At the PET-MAD-S 1.6 (machine-learned potential) level, Ti3ZrRu4 in Pmmm shows a bulk modulus B_0 of 151 GPa.
In the lab, GaSb (F-43m) shows a bulk modulus of 55 GPa (crystalline). According to AFQMC, zinc blende GaSb has a bulk modulus B_0 of 71 GPa.
At the PET-OMAD-S (machine-learned potential) level, W4Rh in I4/m shows a bulk modulus B_0 of 296 GPa.
At the PET-OMat-S (machine-learned potential) level, intermetallic RhNi₄Al₅ in P4/mmm shows a bulk modulus B_0 of 164 GPa.
At the PET-OMat-S (machine-learned potential) level, yttrium scandium indium nitride (YScIn₂N₄) in P4/mmm shows a bulk modulus B_0 of 157 GPa.
According to PET-MAD-S 1.6 (machine-learned potential), ordered Pd₄Te₀.₅S₀.₅ in P-4 has a bulk modulus B_0 of 137 GPa.
According to PET-MAD-S 1.6 (machine-learned potential), intermetallic W₆MoSn in Pm-3 has a bulk modulus B_0 of 222 GPa.
At the SevenNet-l3i5 (machine-learned potential) level, BaCaBO₃F in P-6 shows a bulk modulus B_0 of 69 GPa.
At the GGA-PBEsol level, intermetallic BaCaMg in I4mm shows a bulk modulus B_0 of 17 GPa.
At the GGA-PBEsol level, intermetallic BeNbOsGa in F-43m shows a bulk modulus B_0 of 215 GPa.
At the GGA-PBEsol level, ordered Hg₀.₂₅Mg₀.₇₅Te₀.₂₅Se₀.₇₅ in R3m shows a bulk modulus B_0 of 45 GPa.
According to PET-OMat-S (machine-learned potential), CaSc2Pt3 in P4/mmm has a bulk modulus B_0 of 97 GPa.